wurtzite AlN with Y on 33.3% of the cation sites, (0001) film at +1% biaxial strain, one quasi-random Al32Y16N48 cell; DFT (PBEsol) (remark: the same calculation in r2SCAN+rVV10 missed its lab check); electromechanical coupling kt² 17.9 %
In-doped wurtzite GaN with In on 33.3% of cation sites, film orientation (0001), +1% biaxial strain, Ga₃₂In₁₆N₄₈ simulation cell, one quasi-random structure; DFT (PBEsol) (remark: not checked against measurements); electromechanical coupling kt² 3.1 %
Y-doped wurtzite GaN with Y on 8.33% of cation sites, film orientation (0001), 0% biaxial strain, Ga₄₄Y₄N₄₈ simulation cell, one quasi-random structure; r2SCAN+rVV10 (remark: not checked against measurements); electromechanical coupling kt² 3.6 %
wurtzite AlN with Si on 8.33% of the cation sites and C on 8.33% of the anion sites, stress-free, one quasi-random Al44Si4C4N44 cell; DFT (PBEsol) (remark: the same calculation in r2SCAN+rVV10 missed its lab check); electromechanical coupling kt² 7.6 %
Be-doped wurtzite ZnO with Be on 25% of cation sites, no applied stress, one SQS realization with cell contents Zn₃₆Be₁₂O₄₈; r2SCAN+rVV10 (remark: not checked against measurements; functionals disagree widely); electromechanical coupling kt² 5.6 %
wurtzite Ga0.75Sc0.25N with Lu on 12.5% of the cation sites, stress-free, one quasi-random Ga30Sc12Lu6N48 cell; DFT (PBEsol) (remark: not checked against measurements); electromechanical coupling kt² 16.4 %
Er-doped wurtzite GaN with Er on 25% of cation sites, no applied stress, one SQS realization with cell contents Ga₃₆Er₁₂N₄₈; DFT (LDA) (remark: not checked against measurements); electromechanical coupling kt² 8.3 %
Zn/Zr co-substituted wurtzite AlN with cation-site fractions of 8.33% Zn and 8.33% Zr, no applied stress, one SQS realization with cell contents Al₄₀Zn₄Zr₄N₄₈; DFT (PBEsol) (remark: the same calculation in r2SCAN+rVV10 missed its lab check); electromechanical coupling kt² 9.5 %